Computed values

When an O vacancy near the interface of amorphous Al2O3 on ZnO(11-20) (0.5 Å into the amorphous Al2O3 from interface 1) is calculated with r2SCAN meta-GGA (remark: one site in one model; shallow levels aren't counted; a lower structure may be missing), the charge state stable throughout the band gap of ZnO is 2 e.